DFT results

## Hg$_2$PI (space group #160), two-dimensional (2D) nanosheet, number of layers: 1
PBE+D3(BJ) results
density of states within about 0.2 eV of the Fermi level: 0.047 states/eV per atom

## PtPdSi$_2$ (space group #31)
DFT-PBE results
volume: 15.3 Å³/atom

## SnBiSbTe$_4$ (space group #160), two-dimensional (2D) nanosheet, number of layers: 1
DFT (LDA) results
ionization energy: 5.29 eV

## MgZnSi2O6 (space group Cm)
DFT-PBEsol results
volume: 9.5 Å³/atom

## Al$_3$InPAs$_3$ (space group #25)
GFN1-xTB (tight binding) results
volume: 22.5 Å³/atom

## K$_2$TaNbO$_6$ (space group #225), neutral point defect $\mathrm{O_{i}}$, periodic cell with 30 atoms
DFT-PBE results
largest shift of a host atom: 0.304 Å

## YSc$_2$N$_3$ (space group #139), point defect $\mathrm{O_{N}}$ (next to 5 Sc and 1 Y), substitution level 1/15
DFT-PBEsol results
substitution energy: -3.18 eV

## MoSSe (space group #156), two-dimensional (2D) nanosheet, number of layers: 1
DFT-HSE06 results
remark: doubtful
electron affinity: 3.42 eV

## MgIn$_3$ (space group #221)
DFT-PBE results
remark: doubtful
density of states within about 0.4 eV of the Fermi level: 0.418 states/eV per atom

## hafnium titanate (HfTiO$_4$) (space group #12)
DFT-PBEsol results
lattice constant a: 10.77 Å
lattice constant b: 3.885 Å
lattice constant c: 7.753 Å
density: 6.377 g/cm³
mean distance to the nearest neighbour: 1.961 Å
β of the conventional cell: 111.2 °
expt.: HfTiO4 (Pbcn): density = 7.21 g/cm³

## In$_2$Ga$_2$MgCdO$_8$ (space group #6)
MACE-MPA-0+D3(BJ) (machine-learned potential) results
volume: 12.5 Å³/atom

## CoNiCu (space group Imm2)
DFT-PBEsol results
net moment: 0.76 μB/atom

## TiZrO$_4$ (space group #7)
DFT-PBE results
volume: 11.2 Å³/atom

## Si2CGe (space group P63mc), Ga substituting for Si (3-fold site), 6.25% Ga
RPBE results
density of states within about 0.4 eV of the Fermi level: 0.154 states/eV per atom

## Ba$_3$Zr$_2$HfO$_9$ (space group #164), point defect $\mathrm{In_{Ba}}$ (site 2 of 2), substitution level 1/6
DFT-PBE results
remark: doubtful: the moment doesn't fit the electron count, so bands are partly filled on this k-mesh
calculated widest gap near the Fermi level: 1.146 eV
calculated gap between filled and empty levels: 0.000 eV

## IrMoO$_5$ (space group #38), neutral point defect $\mathrm{V_{O}}$ (next to 1 Ir and 1 Mo), biaxial ε$_∥$ = +1.2%, (001) plane in the ordered lattice's basis, cell size 28 atoms
DFT-PBE results
density of states within about 0.4 eV of the Fermi level: 0.370 states/eV per atom